First-principles data

Within r2SCAN, a (100)-oriented surface of Gd2GeO5 in No. 62 (outermost layer Ge, subsurface O, half a plane of O, half a plane of O and Gd) is found to have an outward shift δz of outer Ge atoms with respect to mid-slab of -0.07 Å. Within r2SCAN, the (311) surface of R-Nb2O5 in C2/m (ending in half a plane of O over half a plane of Nb, half a plane of O and O) is found to have an outward shift δz of outer O atoms with respect to mid-slab of 0.19 Å. The (001) surface of BaPt2P in I41/amd (ending in half a plane of Pt over BaP) was studied in r²SCAN+rVV10, where its outward shift δz of outer Pt atoms with respect to mid-slab equals -2.80 Å. A (0001)-oriented surface of Tb5Si3B in No. 193 (outermost layer half a plane of Tb2B, subsurface Tb3Si3) was studied in r2SCAN, where its outward shift δz of outer Tb atoms with respect to mid-slab equals -0.03 Å and its outward shift δz of outer B atoms with respect to mid-slab equals -1.70 Å. Within r²SCAN+U, a (10-14)-oriented surface of gaspéite (nickel(II) carbonate) (outermost layer O, subsurface NiCO) is found to have an outward shift δz of outer O atoms with respect to mid-slab of -0.04 Å. The (010) surface of BaUO4 in Pbcm (ending in half a plane of O over Ba) was studied in r2SCAN, where its outward shift δz of outer O atoms with respect to mid-slab equals -0.37 Å. Within r2SCAN, a (20-1)-oriented surface of CoV2Se4 in No. 12 (outermost layer Se, subsurface VSe) is found to have an outward shift δz of outer Se atoms with respect to mid-slab of 0.07 Å. A (10-2)-oriented surface of CoB2S4O16 in No. 14 (outermost layer half a plane of O, subsurface half a plane of O and S) was studied in r²SCAN+U, where its outward shift δz of outer O atoms with respect to mid-slab equals 0.00 Å.